{"formula": "4H-carborundum", "case": "sulfur incorporated on the carbon sublattice paired with boron incorporated on the carbon sublattice, 4H polytype, charge -1, on the C site with 4 Si at 1.88 to 1.90 Å and the C site with 4 Si at 1.89 Å, atom: S with 4 Si at 2.14 to 2.46 Å, part of the defect", "xc": "r2SCAN ΔSCF", "remark": "such values missed their lab check, which had only other elements", "S 2p XPS chemical shift vs. S on the C site (q = +2) [eV]": -1.91, "initial-state component of the S 2p XPS chemical shift, referenced to sulfur substituting for carbon in the +2 charge state [eV]": -1.87, "core-hole screening contribution to the S 2p binding-energy shift with respect to substitutional S_C with charge +2 [eV]": -0.04}
{"formula": "zinc-blende ZnS", "sg": "F-43m", "case": "Al on Zn's site next to a vacancy of Zn, charge -1, atom: S with 1 Al at 2.21 Å and 2 Zn at 2.31 Å, 2.2 Å from the defect", "xc": "HSE06 ΔSCF on r2SCAN geometries", "remark": "such values missed their lab check, which had only other elements", "S 2p core-level binding energy shift from the defect-free crystal [eV]": -0.68}
{"formula": "wurtzite aluminium nitride", "case": "sulfur incorporated on the nitrogen sublattice paired with boron incorporated on the aluminum sublattice, charge +1, atom: S with 1 B at 2.06 Å and 3 Al at 2.23 to 2.26 Å, part of the defect", "xc": "r2SCAN ΔSCF", "remark": "such values missed their lab check, which had only other elements", "S 2p XPS chemical shift vs. S on the N site (q = +1) [eV]": -0.14, "initial-state component of the S 2p XPS chemical shift, referenced to sulfur substituting for nitrogen in the +1 charge state [eV]": 0.01, "core-hole screening contribution to the S 2p binding-energy shift with respect to substitutional S_N with charge +1 [eV]": -0.15}
{"formula": "zincite (zinc monoxide)", "case": "sulfur incorporated on the oxygen sublattice paired with sodium incorporated on the zinc sublattice, charge +1, atom: S with 1 O at 1.73 Å, 2 Zn at 2.29 Å and 1 Na at 2.68 Å, part of the defect", "xc": "r2SCAN ΔSCF", "remark": "such values missed their lab check, which had only other elements", "S 2p XPS chemical shift vs. S on the O site (q = 0) [eV]": 2.00, "initial-state component of the S 2p XPS chemical shift, referenced to sulfur substituting for oxygen in the 0 charge state [eV]": 2.00, "core-hole screening contribution to the S 2p binding-energy shift with respect to substitutional S_O with charge 0 [eV]": 0.00}